| formula | symmetry | system | theory | E_trap [eV] | trap level above the valence band edge [eV] | distortion energy E_dist [eV] |
|---|---|---|---|---|---|---|
| Y3IrO6 | R-3 | self-trapped hole | r2SCAN | 0.64 | 1.37 | 0.73 |